Simulation summary

pristine molybdenum (110) substrate, surface Mo atom (bonded to 10 Mo, and to Br of the adsorbate; level with the adsorbate-free surface's top heavy atom; one of 3 alike) beside adsorbed atomic Br, coverage 0.89 per nm² | r²SCAN ΔSCF on r²SCAN+rVV10 geometries | binding energy of the Mo 3d5/2 photoemission line (zero at the Fermi level, calibrated using one measured line): 227.72 eV | binding energy offset of the molybdenum 3d5/2 photoemission peak from the substrate's own peak: -0.18 eV | Mo 3d5/2 initial-state shift vs. the substrate line: -0.01 eV | screening component of the substrate-referenced molybdenum 3d5/2 binding-energy shift: -0.17 eV
ordered Hf0.5Zr0.5O2 in Pc, W–La complex (W_{Hf}–La_{Zr}), polar orthorhombic phase, Hf and Zr in alternate (001) planes, charge -3, spin 1, about C1 symmetry, nucleus: O with 1 Hf at 2.02 Å, 1 W at 2.10 Å and 1 La at 2.40 Å, 2.1 Å from the atom with the most spin | r²SCAN on HSE06 geometries | local spin population from Voronoi analysis: 0.086 electrons
TiN in Fm-3m, A step, running along a close-packed direction and exposing a square microfacet, on Ti-terminated (111) terraces, unreconstructed, one layer high, from the vicinal (335) surface with terraces 9.5 Å wide, lowest-energy edge termination in PBEsol at midway chemical potentials, whose least coordinated atom is N with 3 neighbours, with 1.3 more N atoms per period than the crystal and its terraces would have, for the N atom with 3 neighbours within 2.53 Å | DFT (PBEsol) | atomic shift from the bulk-truncated position perpendicular to the vicinal plane (positive toward the vacuum): -0.18 Å | average bond length change relative to bulk: -9.0 %
ligand exchange [Sb(H2PO4)(OH)2(H2O)2] + H3PO4 → [Sb(H2PO4)2(OH)(H2O)] + 2 H2O in water, ligand, in any protonation state: phosphate | ωB97M-V/C-PCM//B3LYP-D4 with no outer waters (remark: not checked against measurements, and ωB97M-V/SMD's mean absolute error on binding constants is 9.3 log units) | decadic logarithm of Keq at 25 °C: 1.7
SnO2 in P42/mnm, rutile-type structure, in tension along [100], other stresses relaxed | r2SCAN meta-GGA (remark: on a k-mesh that may miss the band edges; past the first instability in r2SCAN) | theoretical energy gap Eg at tensile strain ε = 25%: 1.31 eV | theoretical energy gap Eg at tensile strain ε = 27.5%: 1.28 eV | theoretical energy gap Eg at tensile strain ε = 30%: 1.25 eV | theoretical energy gap Eg at tensile strain ε = 32.5%: 1.22 eV | theoretical energy gap Eg at tensile strain ε = 35%: 1.20 eV
indium zinc oxide (amorphous, 1 In per 5 Zn), metal with a share of the trapped electrons at interstitial H (charge -1; with two electrons trapped on metals) | r²SCAN ΔSCF (remark: not checked against measurements; a learned potential made the glass; without the cell's charged background, about 0.2 eV higher per unit of positive charge; most sites may ionize in a larger cell; some sites include a lasting rearrangement of the glass; most sites are probably less stable than at charge +1) | mean Zn 2p core-level binding-energy shift over 30 Zn sites (relative to the Zn mean in the defect-free film): 0.02 eV | Zn 2p CLS (min. of 30 Zn sites, site BE minus average Zn BE in the defect-free film): -0.41 eV | ΔBE(Zn 2p) relative to the Zn mean in the defect-free film (max of 30 Zn sites): 0.73 eV | Zn 2p ⟨ΔEb⟩ over the 6 sites with bonds to 2 O (zero at the mean Zn binding energy of the film without defects): 0.40 eV | Zn 2p ⟨ΔEb⟩ over the 24 sites with bonds to 3 O (zero at the mean Zn binding energy of the film without defects): -0.08 eV
amorphous Ga-Zn oxide (Ga:Zn = 5:1), O atom (neighbours Ga at 1.81 Å (which has 4 O), Ga at 1.83 Å (4 O), Zn at 2.08 Å (5 O); 2.68 Å from the defect) at an O vacancy (charge 0; the missing O was bonded to 3 Ga; nearest metals Ga at 1.6 Å, Ga at 1.7 Å, Ga at 2.3 Å, Ga at 3.2 Å and Ga at 3.3 Å), 1 eV broadening, energy scale calibrated to ZnO's measured peak | LAK with a full core hole on r²SCAN geometries (remark: not checked against measurements; a learned potential made the glass; includes a lasting rearrangement of the glass) | cross section at the 1st of 4 maxima in the O K-edge NEXAFS spectrum: 0.87 Mb | X-ray absorption cross-section σ at the 2nd of 4 O K-edge peaks: 0.68 Mb | O K-edge XANES peak cross-section (peak 3 of 4): 0.58 Mb | peak absorption cross section σ_peak at the oxygen K edge (4th peak out of 4): 0.48 Mb
intermediate 3 for the HF2⁻-mediated scission of the Si–Ge bond in SiH2(GeH3)–GeH3 (model cluster for SiGe) in water, 4 further explicit waters, etchant at 1 mol/L, associative path; at this point: with the bond broken and a new group on the center | B3LYP-D4/C-PCM | interatomic distance r(Si-Ge) for the bond to the departing group: 4.722 Å
a-In–Ga–Zn–O with cation ratio In:Ga:Zn = 2:1:3, O atom (neighbours Zn at 1.98 Å (which has 4 O), Zn at 2.00 Å (5 O), Zn at 2.08 Å (4 O), In at 2.18 Å (5 O); 2.71 Å from the defect) at an O vacancy (charge +2; the missing O was bonded to 2 In and 1 Zn; nearest metals Zn at 2.3 Å, In at 2.3 Å, In at 2.8 Å, In at 3.1 Å and In at 3.2 Å) | r²SCAN with half a core hole (remark: such values missed their lab check; a learned potential made the glass) | change in oxygen K-edge X-ray absorption onset energy from that of the same atom without the defect: -0.43 eV | O K-edge XANES centroid shift (same atom, with defect minus without): 0.06 eV
breaking of the Si-O bond in a cluster model of SiO2, SiF3-OSiH3, on reaction with HF2⁻ in the aqueous phase, 3 further explicit waters, etchant at 1 mol/L, associative path | ωB97M-V/SMD//B3LYP-D4 (remark: this method missed its lab check; the change with temperature is unreliable) | Δ‡G at 80 °C (greatest increase from the reactants or any preceding local minimum): 25.7 kJ/mol | common logarithm of the transition-state theory (TST) rate per bond per second in 1 molar etchant at 80 °C: 9.1
β-Si3N4, O–O complex (O_{i}–O_{i}), net spin 0 μB at charge 0 and 1 μB at charge -1, in a metastable form at charge 0 | DD-r²SCAN (remark: from an extrapolated curve; such barriers missed their lab check, and real ones can be far lower) | hole capture barrier Eb (classical, CCD, initial charge state q = -1): 0.18 eV
one H2 molecule on free-standing pristine monolayer 1H-WS2, at the transition state for passing through | HSE06-D3(BJ) on r²SCAN+rVV10 geometries (remark: the gas bonds to the opening on its way, and may stay there; the molecule splits and forms again on the way) | total magnetization: 2 μB | theoretical Γ-point energy gap Eg in a supercell with 81 sheet atoms: 0.50 eV
ordered AlSb0.125As0.875 in F-43m, Ba dopant on an Al site (Ba_{Al}), an ordered alloy, on the 16e site with 4 As neighbours at a mean 2.48 Å | HSE06 hybrid DFT (remark: this charge state isn't settled) | minimum Ba–As interatomic distance in charge state +1: 2.93 Å | magnitude of the Ba displacement from its lattice site for defect charge +1: 1.01 Å
2H-phase MoTe2 (P63/mmc) with 2.08% Sb-for-Te substitution (dopant concentration 5.4×10²⁰ cm⁻³), bulk layered crystal, periodic array of neutral dopants, at the undoped r2SCAN+rVV10 lattice, no spin-orbit coupling | LAK on r²SCAN+rVV10 geometries (remark: not checked against measurements) | number of mobile holes per impurity atom: 1
pristine tungsten (110) surface, one impact of a neutral 25 eV H atom, incident along the normal, on a line that passes 0.87 Å from W at the top and 0.84 Å from W 2.1 Å below the top, slab at 0 K, depths below the host's highest atom, negative above it | r²SCAN molecular dynamics (remark: one trajectory, not a mean; leaves out the loss to the electrons, which may be larger) | potential energy change at 5.6 fs: -0.90 eV | potential energy change at 6.5 fs: -0.75 eV | potential energy change at 18.3 fs: 1.13 eV | potential energy change at 31.6 fs: 2.40 eV | potential energy change at 37.7 fs: 20.91 eV | potential energy change at 43.8 fs: 2.93 eV
a-In–Ga–Zn–O with cation ratio In:Ga:Zn = 3:1:1, O atom (bonded to 2 In and 1 Ga; 3.65 Å from the defect) at interstitial H (charge -1; as H on metal; nearest metals Zn at 1.6 Å, In at 1.9 Å, In at 3.0 Å, In at 3.4 Å and In at 3.5 Å) | LAK on r²SCAN geometries (remark: such values missed their lab check; a learned potential made the glass; usually not the lowest form at this charge) | ¹⁷O NMR quadrupolar coupling parameter C_Q: 3.71 MHz